{"formula": "Co(H2PO2)Cl·H2O", "sg": "Pbca", "xc": "r2SCAN+U+rVV10", "conduction-band effective mass along a [m₀]": 29}
{"formula": "VOF3", "sg": "P2_1/c, #14", "xc": "r2SCAN+rVV10", "me*[010] [m₀]": 4.4, "effective mass of electrons at an angle of 2° to the crystallographic a axis [m₀]": 16}
{"formula": "Cs4Ce3PuSe8", "sg": "R-3m", "xc": "r2SCAN+rVV10", "electron eff. mass (ab plane) [m₀]": 16}
{"formula": "C14H7N3O6", "sg": "P2/c, #13", "xc": "r2SCAN+rVV10", "me* (26° from a*) [m₀]": 1.8, "effective electron mass at 4° to the [10−1] direction [m₀]": 2.5}
{"formula": "Hf2P2O12S", "sg": "Cc, #9", "xc": "r2SCAN", "conduction-band effective mass at 14° from the c axis [m₀]": 5.2, "me* (14° from a*) [m₀]": 7.8, "me*[010] [m₀]": 10}
{"formula": "BiRb5O4F2", "sg": "Amm2, #38", "xc": "r2SCAN+rVV10", "me*[010] [m₀]": 0.81, "electron effective mass along c [m₀]": 0.86, "conduction-band effective mass along a [m₀]": 1.1}
{"formula": "C15H14BrN3O4", "sg": "P21", "xc": "r2SCAN+rVV10", "me*[010] [m₀]": 7.3}
{"formula": "Ho21Cs6S34Cl", "sg": "C2/m, #12", "xc": "r2SCAN+rVV10", "effective electron mass at 11° to the [101] direction [m₀]": 0.55, "me*[010] [m₀]": 0.62, "effective electron mass at 9° to the [10−1] direction [m₀]": 0.67}
{"formula": "Na2AuBi", "sg": "Cmcm", "xc": "r2SCAN+rVV10", "electron effective mass along c [m₀]": 0.091, "conduction-band effective mass along a [m₀]": 0.47, "me*[010] [m₀]": 0.81}
{"formula": "CaTiTaP3O12", "sg": "R3c, #161", "xc": "r2SCAN+U", "electron eff. mass (ab plane) [m₀]": 12, "electron effective mass along c [m₀]": 16}
{"formula": "Sn2Pd2TiZr", "sg": "Pm, #6", "xc": "r2SCAN", "electron effective mass in a direction tilted 2 degrees from the perpendicular to the ab plane [m₀]": 0.76, "me*[010] [m₀]": 0.79, "effective mass of electrons at an angle of 2° to the crystallographic a axis [m₀]": 0.81}
{"formula": "CoCa2O4", "sg": "P2_1/c, #14", "xc": "r2SCAN+U", "me*[010] [m₀]": 25, "me* (26° from a*) [m₀]": 47}
{"formula": "C32H26F10N2O4", "sg": "P-1, #2", "xc": "r2SCAN+rVV10", "effective electron mass at 16° to the [1−10] direction [m₀]": 50}
{"formula": "EuRuO4", "sg": "Pbcn", "xc": "r2SCAN", "conduction-band effective mass along a [m₀]": 4.1, "electron effective mass along c [m₀]": 8.4}
{"formula": "Mo2InAgO8", "sg": "P-3m1, #164", "xc": "r2SCAN", "electron eff. mass (ab plane) [m₀]": 2.2, "electron effective mass along c [m₀]": 11}
{"formula": "HoCsS2", "sg": "R-3m, #166", "xc": "r2SCAN+rVV10", "electron eff. mass (ab plane) [m₀]": 0.43, "electron effective mass along c [m₀]": 0.55}
{"formula": "Mg3AgCl8", "sg": "C2/m, #12", "xc": "r2SCAN+rVV10", "me*[010] [m₀]": 8.6, "conduction-band effective mass at 10° from the c axis [m₀]": 13, "me* (10° from a*) [m₀]": 30}
{"formula": "MnSe2O5", "sg": "Pbcn, #60", "xc": "r2SCAN+U", "electron effective mass along c [m₀]": 0.94, "me*[010] [m₀]": 1.4, "conduction-band effective mass along a [m₀]": 2.3}
{"formula": "AgNbO3", "sg": "Pbcm", "xc": "r2SCAN", "electron effective mass along c [m₀]": 0.39, "me*[010] [m₀]": 0.87, "conduction-band effective mass along a [m₀]": 1.1}
{"formula": "VNiBr6", "sg": "P-31m, #162", "xc": "r2SCAN+U+rVV10", "electron eff. mass (ab plane) [m₀]": 4.8, "electron effective mass along c [m₀]": 1.7}
{"formula": "Cu2HoGdO4", "sg": "P-3m1, #164", "xc": "r2SCAN", "electron eff. mass (ab plane) [m₀]": 0.87, "electron effective mass along c [m₀]": 3.3}
{"formula": "NpCaBr6", "sg": "C2/m, #12", "xc": "r2SCAN+rVV10", "conduction-band effective mass along the [101] axis [m₀]": 3.8, "conduction-band effective mass along the [10−1] axis [m₀]": 17}
{"formula": "TcSr2Na3O6", "sg": "C2/m, #12", "xc": "r2SCAN", "conduction-band effective mass at 3° from the c axis [m₀]": 17}
{"formula": "K2Ru(NO)(NO2)2Cl3", "sg": "P21/m", "xc": "r2SCAN", "electron effective mass along c [m₀]": 6.6, "me*[010] [m₀]": 6.7}
{"formula": "C9H10N2O", "sg": "P-1, #2", "xc": "r2SCAN+rVV10", "effective electron mass at 18° to the b* axis [m₀]": 4.3, "conduction-band effective mass at 4° from the c axis [m₀]": 5.1, "me* (9° from a*) [m₀]": 24}
{"formula": "Mn5PbBr12", "sg": "C2/m, #12", "xc": "r2SCAN+U+rVV10", "me*[010] [m₀]": 1.2, "conduction-band effective mass along a [m₀]": 1.2}
{"formula": "GaBaF5", "sg": "C2/c, #15", "xc": "r2SCAN", "conduction-band effective mass at 12° from the c axis [m₀]": 0.55, "me* (12° from a*) [m₀]": 0.57, "me*[010] [m₀]": 0.63}
{"formula": "PoS2", "sg": "C2/m", "xc": "r2SCAN+rVV10", "me*[010] [m₀]": 0.30, "conduction-band effective mass at 22° from the c axis [m₀]": 0.57, "effective electron mass at 8° to the [101] direction [m₀]": 1.6}
{"formula": "NaSbO2", "sg": "C2/c, #15", "xc": "r2SCAN", "me* (4° from a*) [m₀]": 0.28, "me*[010] [m₀]": 0.48, "conduction-band effective mass at 4° from the c axis [m₀]": 0.71}
{"formula": "Sr2AmP2O8", "sg": "R-3m, #166", "xc": "r2SCAN", "electron eff. mass (ab plane) [m₀]": 0.40, "electron effective mass along c [m₀]": 0.56}
{"formula": "KCsAsP2", "sg": "Fmmm, #69", "xc": "r2SCAN+rVV10", "electron effective mass along c [m₀]": 0.26, "conduction-band effective mass along a [m₀]": 0.40, "me*[010] [m₀]": 1.5}
{"formula": "BaP6N12H4", "sg": "Fmm2, #42", "xc": "r2SCAN", "electron effective mass along c [m₀]": 0.77, "me*[010] [m₀]": 0.80, "conduction-band effective mass along a [m₀]": 1.1}